Calculations on an Al atom (bonded to 3 O at 1.68 to 1.92 Å and 1 F at 1.77 Å; bonded to the added F; 2.5 Å into the amorphous Al2O3 from the interface) at an O dangling bond (backed by two Al) with F in place of the O (charge 0; 2.0 Å into the amorphous Al2O3 from the interface) in a stack of a-Al2O3-coated MoS2 monolayer with PBEsol ΔSCF on HSE06+D3(BJ) geometries (remark: atoms' shifts narrowly missed their lab check; one small model of the interface; the frozen core made Al's shifts 12% off in test molecules) yield an Al 2p binding energy shift relative to the average inside the defect-free amorphous Al2O3 of 0.39 eV, a ΔE_init(Al 2p) relative to the mean binding energy inside defect-free a-Al2O3 of 0.19 eV and a screening contribution to the Al 2p binding-energy shift with respect to the average inside the a-Al2O3 without the defect of 0.20 eV. With r²SCAN ΔSCF, we obtain for F on O's site next to La on Al's site in alpha-Al2O3 (R-3c) (charge -1, atom: Al with 1 F at 1.81 Å and 5 O at 1.86 to 2.04 Å, 1.8 Å from the defect) (remark: such values missed their lab check, which had only other elements) a ΔEB(Al 2p) relative to the perfect crystal of -0.74 eV, an Al 2p initial-state CLS vs. defect-free bulk of -0.14 eV and a ΔEB(Al 2p) due to final-state effects (vs. the pristine host) of -0.60 eV. Calculations on an Al atom (bonded to 4 O at 1.75 to 1.82 Å; 1.3 Å from the defect's centre; 0.1 Å into the amorphous InGaZnO4 from the interface) at an O vacancy with added 2 Cl (charge 0; 0.9 Å into the amorphous InGaZnO4 from the interface) in a stack of Al2O3 on InGaZnO4 (both amorphous) with PBEsol ΔSCF on HSE06 geometries (remark: atoms' shifts narrowly missed their lab check; one small model of the interface; includes a wider rearrangement of the stack; the frozen core made Al's shifts 12% off in test molecules; the band offset between the layers probably has the wrong sign) yield an Al 2p binding energy shift relative to the average inside the defect-free amorphous Al2O3 of -0.14 eV, a ΔE_init(Al 2p) relative to the mean binding energy inside defect-free a-Al2O3 of 0.05 eV and a screening contribution to the Al 2p binding-energy shift with respect to the average inside the a-Al2O3 without the defect of -0.19 eV. Calculations on an aluminum-on-carbon substitution in 4H-SiC (4H polytype, charge -1, on the C site with 4 Si at 1.89 Å, atom: Al with 4 Si at 2.17 to 2.18 Å, part of the defect) with HSE06 ΔSCF on r²SCAN geometries (remark: such values missed their lab check, which had only other elements; metastable, as the same atoms form a lower defect) yield an Al 2p BE shift referenced to the aluminum-on-silicon defect with charge -1 of -3.10 eV.